Simulation summary

Ca$_{3}$Mn$_{2}$O$_{7}$ (Cmc2$_{1}$, orthorhombic); r²SCAN+U with the gap of HSE06, with independent particles; film k at 193 nm: 1.20; film RI at 193 nm: 2.00